Calculated properties

| crystal | symmetry | case | functional | remark | result | observed |
|---|---|---|---|---|---|---|
| TeO2 | Fdd2 | +2% strain applied along the [010] axis | HSE06+BSE | - | binding energy of the lowest direct exciton 0.540 eV; energy of the lowest bright exciton 4.565 eV; refractive index at 589 nm with excitons 2.335 | unstrained TeO2 (phase not stated): refractive index = 2.35 (visible) |
| h-BN | P63/mmc | -1.2% biaxial strain in the (0001) plane | HSE06+BSE | - | binding energy of the lowest direct exciton 0.816 eV; energy of the lowest bright exciton 5.302 eV; refractive index at 589 nm with excitons 2.167 | unstrained BN (hexagonal (graphite-like), P63/mmc): refractive index = 1.8 (300 K, infrared); unstrained BN (hexagonal, P63/mmc): exciton binding energy = 130 meV, or 0.13 eV |
| Sr2Sc2O5 | C2/m | - | G0W0+BSE | - | binding energy of the lowest direct exciton 0.608 eV; refractive index at 589 nm with excitons 2.036 | - |
| K2NaCl3 | I4/mmm | - | HSE06+BSE | - | binding energy of the lowest direct exciton 1.163 eV; energy of the lowest bright exciton 5.147 eV; refractive index at 589 nm with excitons 1.713 | - |
| AgBC4PN3 | R3m | - | HSE06+BSE | - | binding energy of the lowest direct exciton 2.813 eV; energy of the lowest bright exciton 3.465 eV | - |
| LaCN2F | P21/m | - | HSE06+BSE | doubtful | binding energy of the lowest direct exciton 0.585 eV; energy of the lowest bright exciton 3.982 eV; refractive index at 589 nm with excitons 2.154 | - |
| ScGaAl2N4 | P3m1 | - | HSE06+BSE | - | binding energy of the lowest direct exciton 0.347 eV; energy of the lowest bright exciton 3.918 eV; refractive index at 589 nm with excitons 2.420 | - |
| VLiMgO4 | Cmcm | P = 5 GPa | HSE06+BSE | - | binding energy of the lowest direct exciton 1.970 eV; energy of the lowest bright exciton 3.530 eV; refractive index at 589 nm with excitons 1.987 | - |